[rev-vdW-DF2] LaSc2RuO6 (R3, #146): largest local magnetic moment (spin contribution) = 0.793 Bohr magnetons
[DFT (PBEsol)] SnSi3CGe3 (Cm, #8): minimum optical phonon frequency ω_min at the Γ point (imaginary modes negative) = 71.20 cm^-1